Calculated properties

At the PBE level, a neutral Ti-on-Sc antisite defect in N4Sc3Ti in Pm-3m (supercell of 32 atoms) shows an average outward breathing displacement of the defect's nearest neighbours of -0.056 Å and a maximum host-atom displacement of 0.068 Å.

At the PBEsol level, the (110) surface plane of MgPb4S6Sn in P2/m (thickness t = 10.8 Å) shows a computed Eg of 0.6 eV.